Simulation summary

crystal	symmetry	theory	bulk modulus [GPa]
SrCo3Rh2P2	Cm	PBEsol	157
CuZnGaS3	Cm	HSEsol	85
ZrNb3Ta2Au4	Amm2	PBEsol	189
Pd5Zn	C2/m	r2SCAN	176